{"formula": "La3MnAlS7", "sg": "P63", "case": "no spin", "xc": "DFT-PBEsol", "remark": "doubtful: two programs disagree under PBEsol", "energy referenced to the solution from a ferromagnetic initial guess [meV per Mn atom]": 447.3}
{"formula": "Hg₃MnSe₄", "sg": "#215", "case": "spins alternating (111) planes", "xc": "WC", "remark": "doubtful: it includes the strain energy of another functional's geometry", "energy referenced to the solution from a ferromagnetic initial guess [meV per Mn atom]": -11.18}
{"formula": "Ag₂Mn₂AsS₆", "sg": "#12", "case": "no spin", "xc": "DFT-HSE06", "remark": "doubtful: it includes the strain energy of another functional's geometry", "energy referenced to the solution from a ferromagnetic initial guess [meV per Mn atom]": 1427}
{"formula": "WMnMg₂O₆", "sg": "#14", "case": "no spin", "xc": "SCAN", "remark": "doubtful: it includes the strain energy of another functional's geometry", "energy referenced to the solution from a ferromagnetic initial guess [meV per Mn atom]": 2051}
{"formula": "Ga₃Mn₂", "sg": "#164", "case": "no spin", "xc": "BEEF-vdW", "remark": "doubtful: it includes the strain energy of another functional's geometry", "energy referenced to the solution from a ferromagnetic initial guess [meV per Mn atom]": 271.7}
{"formula": "LaMn2Si2C", "sg": "P4/mmm", "case": "spins alternating (100) planes", "xc": "TM", "remark": "doubtful: it includes the strain energy of another functional's geometry", "energy referenced to the solution from a ferromagnetic initial guess [meV per Mn atom]": 19.72}